ScInSb2Te6, two-dimensional crystal
functional: DFT-PBEsol
unit-cell parameter a: 4.187 angstrom
b-axis length: 7.333 angstrom
average nearest-neighbor distance: 2.899 angstrom
height difference Δz between the highest and lowest atoms: 7.245 angstrom